DFT results

[r²SCAN+rVV10] Si5Sn2 (space group C2/m): E_form = 0.11 eV/atom
[SOGGA] In3GaP2Sb2 (space group P3m1): E_form = -0.06 eV/atom
[PET-MAD-S 1.6 (machine-learned potential)] Ag3Fr3Sb2 (space group R-3m): E_form = -0.35 eV/atom
[MACE-MPA-0 (machine-learned potential)] BiLi12O16Ta3 (space group R3m): E_form = -2.39 eV/atom
[PET-OMAD-S (machine-learned potential)] Rb2AgBiCl6 (space group I4/m): E_form = -1.34 eV/atom
[r²SCAN+rVV10] La2NiAu2 (space group C2/m): E_form = -0.69 eV/atom
[rSCAN] GeSc2Te4 (space group I-4m2) (remark: doubtful: it includes the strain energy of another functional's geometry): E_form = -0.93 eV/atom
[PET-OMAD-S (machine-learned potential)] Au2GeSiY2 (space group Cm): E_form = -0.90 eV/atom